barium manganese fluoride (Ba2MnF6) in Fm-3m, no. 225 by PBE -> cell volume per atom 16.1 Å³ per atom
cesium thallium iron fluoride (Cs2TlFeF6) in Fm-3m, no. 225 by r2SCAN -> cell volume per atom 19.6 Å³ per atom